Within r2SCANh, HfSn2O6 in P-31m is found to have a V/N of 12.0 Å³ per atom.
Within r²SCAN, Ba7Rh2O11 in I4/mmm (remark: the magnetic order is undecided) is found to have a net magnetization of 0.00 Bohr magnetons per atom.